DFT results

HSE gives a Ru interstitial defect in tetragonal lead titanate (remark: a lower state may be missing; a further charge may be stable; this method missed its lab check) a highest thermodynamically stable charge state of 4 e and a lowest stable charge state of 0.00 e. r2SCAN+rVV10 predicts that Mo on Se's site beside a vacancy of Se across the layer in free-standing monolayer 2H-MoSe2 (remark: not checked against measurements) has a formation energy when neutral (from bcc Mo and solid Se) of 7.51 eV, an energy of formation when neutral, molybdenum-rich environment of 5.46 eV and an energy of formation when neutral, selenium-rich environment of 9.55 eV. r²SCAN gives non-polar orthorhombic (Pbcn) HfO2 with uncompensated vacancies on 4.69% of the O sites (stress-free, Hf32O61 cell) (remark: not checked against measurements) a computed band gap Eg (counting any defect levels) of 1.33 eV. r2SCAN + transition-state theory predicts that hydrogen interstitial (H_i) in a-In-Ga-Zn-O with In:Ga:Zn = 2:1:1 (171-atom sample no. 3) (remark: a learned potential made the glass; the activation energy is too high, to judge by measurements) has an activation energy Ea for diffusion of the defect with charge +1 between 100 and 400 °C of 1.34 eV and a log₁₀(D₀ / cm² s⁻¹) for charge state +1, 100–400 °C of -0.7. r2SCAN on r2SCAN+rVV10 geometries gives an O atom (in Cl3OW; bonded to W) of reacted WOCl4 (split into Cl3OW (on O and Ru) and Cl (on Ru)) on Ru(0001) surface with a 1/4 ML p(2×2) oxygen adlayer in hcp hollow sites (coverage 0.99 per nm²) (remark: other products may be lower) an initial-state Bader charge of O (no core hole) of -0.81 e, a final-state Bader charge of O, including the core-hole charge of -0.58 e and a number of electrons gained by the adsorbate on core-hole formation from Bader analysis, which overestimates the charge transfer of 0.85. LC-ωPBE-D3(BJ)/SMD//B3LYP-D4 gives rupture of the Si–O bond of Si(OH)₃-OSiH₃ (a molecular model of SiO₂) by H₂PO₄⁻-assisted water attack in aqueous medium (3 further explicit waters, etchant at 1 mol/L, associative path) (remark: this method missed its lab check) a Gibbs free energy of the product complex relative to the separated reactants at 25 °C of 25.0 kJ/mol. r2SCAN+rVV10 gives the reaction MoCl5 → MoCl4* + Cl* at a full inhibitor layer of benzotriazole (bound by benzotriazole → C6H5N3*; 2.0 per nm²) on clean W(110) (1.48 nm² cell) (remark: an unconfirmed saddle; the inhibitors move aside, over an unknown barrier) a TS bond length of the reacting Mo–Cl pair of 3.02 angstrom, a TS bond length of the reacting Mo–W pair of 3.02 angstrom and a TS bond length of the reacting Cl–W pair of 3.29 angstrom. RPBE-D3//r2SCAN+rVV10 predicts that SiF₄ adsorbed on the clean, buckled-dimer Si(100)-p(2×2) surface (coverage 0.85 per nm², reacted: split into SiF3 (on Si) and F (on Si), 1 Si-F bond opened) (remark: the same calculation in r2SCAN+rVV10 missed its lab check; other products may be lower) has a reactive chemisorption energy, gas-phase reference (negative = exothermic) of -1.58 eV. r²SCAN gives interstitial F at the metastable form of the Σ5 (310)[001] symmetric tilt grain boundary in θ-CuAl2 (one solute atom per 0.91 nm²) (remark: not checked against measurements) a ground-state-site segregation energy from an interstitial site in bulk CuAl₂ (negative if energetically favourable) of -0.78 eV. r2SCAN-D4//PBE0-D3(BJ) gives the gas-phase reaction SbH2(SiMe3) → SbH2 + SiMe3 a BDE_298 of 238.8 kJ/mol. GGA-PBEsol predicts that silicon nitride (Si₃N₄) in P6₃/m (β-Si3N4-type structure, in tension along [2-1-10], other stresses relaxed) has a true stress at 15% elongation of 45.1 GPa, a true stress at 17.5% elongation of 50.4 GPa, a true stress at 20% elongation of 54.1 GPa and a true stress at 20.3% elongation of 54.4 GPa. r2SCAN+rVV10 predicts that Al(111) with adsorbed SiCl₄ and no other surface species or termination layer (coverage 0.91 per nm², intact) (remark: at best metastable, as a reacted form is lower in r2SCAN+rVV10; some Bader basins are ill defined) has a net QTAIM charge of the adsorbate of -0.06 e. r2SCAN+rVV10 predicts that the band of the O-H stretch of hydrogen-bonded OH bonded to Si (the lower in wavenumber of 2 such; one mode per cell) at the reacting site after the step O-SiH3* + H2O → O-SiH2(OH)* + H2 (earlier: SiH3(NiPr2) binds at O-H and loses NiPr2 as HNiPr2) on α-cristobalite SiO2(101) with 4.9 single silanols per nm² (1.6 nm² cell) (remark: such values missed their lab check in r2SCAN+rVV10; the product may have lower forms; rough for a hydrogen-bonded group) has an anharmonic frequency (Morse estimate) of 3186 cm⁻¹. transition-state theory on ωB97M-V//r2SCAN+rVV10 gives the reaction O-H* + HfCp(NMe2)3 → O-Hf(C5H5)(NMe2)2* + HNMe2 (HfCp(NMe2)3 = (cyclopentadienyl)tris(dimethylamido)hafnium) at a full inhibitor layer of butylamine (bound by BuNH2 + OH* → C4H10N* + H2O; 4.2 per nm²), less one molecule per cell, on a-HfO₂ (6.7 OH/nm²) (1.19 nm² cell, gas at 10 Pa) (remark: not checked against measurements; a surface atom is drawn up, over an unknown barrier; from a constrained structure, not a true saddle; one patch of a glass that a learned potential made; the separated products may be too high; the top may be a constrained point on the way into the layer; with estimated vibrations) a log10 of the net rate per site in s⁻¹ at 150 °C, ignoring competing reactions of -14.8, a log10 of the net rate per site in s⁻¹ at 250 °C, ignoring competing reactions of -13.4 and a log10 of the net rate per site in s⁻¹ at 350 °C, ignoring competing reactions of -12.4. HISS predicts that substitutional F at the O site in a-InGaZnO with In:Ga:Zn = 2:2:1 (at an O site originally bonded to Zn at 1.98 Å, Zn at 1.99 Å, In at 2.13 Å, In at 2.33 Å, Fermi level at the conduction band minimum, against ½F2 and ½O2) (remark: a learned potential made the glass; not checked against measurements; one site in one model) has a formation energy at charge +1 of -0.67 eV and a formation energy at charge -1 of -0.48 eV. harmonic transition-state theory on optB88-vdW//rev-vdW-DF2 gives MoO₂Cl₂(ads) → MoOCl₂(ads) + O(ads) on Mo(110) at a NH precoverage of 10.7 nm⁻² (1.12 nm² cell) (remark: the same calculation in rev-vdW-DF2 missed its lab check on clean surfaces' barriers; the layer rearranges into a higher form than its reference, and a lower one may exist; may be too fast, as any rise to the separated fragments isn't counted) a decadic logarithm of the forward rate coefficient in s⁻¹ at 200 °C of 3.3, a decadic logarithm of the forward rate coefficient in s⁻¹ at 300 °C of 5.1, a decadic logarithm of the forward rate coefficient in s⁻¹ at 400 °C of 6.3 and a common logarithm of the reaction probability per surface collision from the gas phase at 300 °C, layer blocking not included of 0.0. LAK on r2SCAN geometries predicts that an O atom (neighbours Ga at 1.83 Å (which has 3 O), Ga at 1.86 Å (4 O), Zn at 1.98 Å (4 O); 3.03 Å from the defect) at an O vacancy holding two H (charge +1; as H2; the missing O was bonded to 3 Ga; nearest metals Ga at 1.9 Å, Ga at 2.4 Å, Ga at 2.8 Å, Ga at 3.0 Å and Ga at 3.2 Å) in amorphous phase of In-Ga-Zn-O with 1:4:1 cation stoichiometry (remark: not checked against measurements; a learned potential made the glass; this form is never the stable one in HSE06) has a ¹⁷O a_iso of -61.9 MHz, a principal value of A(¹⁷O) with the smallest magnitude of -50.8 MHz, a ¹⁷O HFC tensor principal value of intermediate magnitude of -51.3 MHz and a largest-magnitude principal component of the oxygen-17 hyperfine interaction of -83.6 MHz. HSE06 on r2SCAN+rVV10 geometries gives a free-standing (11-20) film of 3 cation layers cut from α (corundum, R-3c) Al2O3 (indexed on a 4.8 × 4.8 × 13.0 Å cell, bare) (remark: this method missed its lab check; it may have no barrier to the lower form; only metastable; the k-mesh can miss a band edge) an ionisation energy I from bulk Ev (mean of top and bottom faces) of 9.64 eV. harmonic transition-state theory on rev-vdW-DF2 gives the elementary step MoO₂I* + * → MoO₂* + I* on Mo₃Si(110) with Si termination (remark: this method missed its lab check on barriers; the saddle is mainly another motion than the bond's breaking) a decadic logarithm of the forward rate coefficient in s⁻¹ at 200 °C of 8.3, a decadic logarithm of the forward rate coefficient in s⁻¹ at 300 °C of 9.1, a decadic logarithm of the forward rate coefficient in s⁻¹ at 400 °C of 9.7 and a common logarithm of the rate constant of the back reaction in s⁻¹ per site, at 300 °C and unit coverages of 8.7. B2GP-PLYP-D3(BJ)//ωB97X-D3(BJ) gives the gas-phase dissociation FSO3H → OSFO2 + H (parent molecule: fluorosulfonic acid) (remark: not checked against measurements) a D_0 of 4.63 eV. scalar-relativistic r2SCAN gives a neutral C atom interacting with a neutral Cr atom in vacuum (lowest electronic state found) an energy of the highest occupied orbital at an internuclear distance of 1.4 Å of -3.74 eV. PBEsol on HSE06 geometries gives the model's 7 O atoms bonded to one Hf and one Si in the amorphous SiO2 in a stack of orthorhombic HfO2(100) on amorphous SiO2 (remark: atoms' shifts narrowly missed their lab check; one small model of the interface; includes this model's interface dipole) a mean initial-state O 1s binding-energy shift (relative to the mean line inside the orthorhombic HfO2) of -0.78 eV, a lowest initial-state O 1s binding-energy shift (relative to the mean line inside the orthorhombic HfO2) of -1.09 eV and a highest initial-state O 1s binding-energy shift (relative to the mean line inside the orthorhombic HfO2) of -0.22 eV. CCSD(T)//ωB97X-D3(BJ) predicts that the gas-phase dissociative ionization e⁻ + GaH(NMe3) → GaH⁺ + NMe3 + 2 e⁻ (remark: not checked against measurements) has an Eth (thermochemical, 0 K) of 9.11 eV. r²SCAN gives a Ni interstitial defect in TiTaN₂ in I4₁/amd (an ordered alloy) a Ni Bader charge of 0.27 e, a Ni magnetic moment of 0.0 μ_B, a relaxation volume of 16.5 Å³, a d_min(Ni-N) of 1.88 angstrom, a d_min(Ni-Ti) of 2.16 angstrom and a d_min(Ni-Ta) of 2.35 angstrom. ωB97M-V/SMD//B3LYP-D4 gives the aqueous cleavage of the In-As bond of In(OH)2(H2O)-AsH2 (a cluster model of InAs) by water (helped by NH3) (3 further explicit waters, etchant at 1 mol/L, an alternative to the lowest path found, hydrolysis) (remark: this method missed its lab check; the metal has fewer neighbors than in many solids, so may react far more easily than its film; the metal may hold too few waters; ωB97M-V's barriers on metals are below measured ones) an activation free energy at 25 °C (largest rise from the reactants or any earlier minimum) of 118.1 kJ/mol. PBEsol ΔSCF on r2SCAN+rVV10 geometries predicts that a C atom (bonded to H and 2 C, and to Ta of the surface; C-C 1.40 to 1.43 Å, C-surface Ta 2.74 Å) of intact adsorbed aniline on adsorbate-free cubic-phase TaN(100) with structural distortion (coverage 0.65 per nm²) (remark: not checked against measurements; the thin slab distorts; the surface is metastable, as it has a lower form; the slab is probably too thin, so it may be 0.4 eV off) has a C 1s XPS chemical shift, vacuum-referenced by adding the adsorbate-free surface's work function, with respect to C bound to H and 2 C in gas-phase aniline (1.39 and 1.39 Å from its heavy neighbours) of -1.64 eV. GGA-PBEsol predicts that the band of the rock of CH3 bonded to N (mixed with the antisymmetric N-C stretch of CH3 bonded to N; the 3rd highest in wavenumber of 3 such; one mode per cell) at the reacting site after the step Ge-H* + SiMe3(NMe2) → Ge-NMe2* + SiHMe3 on Ge(100)-(2×1) with the dangling bond of each dimer atom saturated by H (1.3 nm² cell) (remark: not checked against measurements; the product may have lower forms) has an absolute IR intensity A per cell (E-field perpendicular to the surface) of 0.2 km/mol. r²SCAN predicts that an O atom (bonded to 1 In and 3 Zn; 3.24 Å from the defect) at interstitial H (charge -1; as a hydroxyl; nearest metals Zn at 2.2 Å, Zn at 2.4 Å, In at 2.6 Å, In at 2.6 Å and In at 2.7 Å) in amorphous In-Zn oxide (In:Zn = 1:1) (remark: such values missed their lab check; a learned potential made the glass; metals trap two of the electrons, and in HSE06 such forms are almost never as stable as charge +1; includes a lasting rearrangement of the glass) has a C_Q(¹⁷O) of 2.37 MHz and a quadrupolar asymmetry parameter ηQ of 0.74. r2SCAN-D4//ωB97X-D3(BJ) gives gas-phase dissociative attachment (e + MoOCl(NH₂) → NH₂ + MoOCl⁻) (remark: not checked against measurements; a ground state's spin is unsure) an Eth (thermochemical, 0 K) of 2.36 eV. TASK on r2SCAN geometries predicts that β-Ga2O3 (C2/m) with Al on 2.5% of the Ga sites (9.5×10²⁰ cm⁻³) (periodic array of neutral dopants, site beside 6 O, at the undoped r2SCAN lattice, site symmetry m, no spin-orbit coupling) (remark: not checked against measurements; another form is close in energy, and other methods may prefer it) has a relative conduction band velocity at EF assuming one electron per dopant (doped over undoped, with the dopant-array band-folding correction) of 0.99, a retained spectral weight (unfolded conduction band, at the level for 1 electron/dopant) of 99 %, a contribution of aluminum orbitals to the conduction band at the hypothetical Fermi surface for one electron per dopant of 0.3 % and a fraction of the conduction band on the replaced host atom prior to doping, at the filling level for one electron per dopant of 1.3 %. ωB97M-V without VV10//ωB97X-D3(BJ) predicts that gaseous Zn(SMe)2 (name: bis(methanethiolato)zinc) (remark: not checked against measurements) has an isotropic static electronic polarizability of 14.4 Å³. scalar-relativistic r2SCAN gives an isolated atom of iodine (lowest spin-unrestricted state found) a net number of unpaired spins of 1 and a highest occupied orbital energy of -7.00 eV.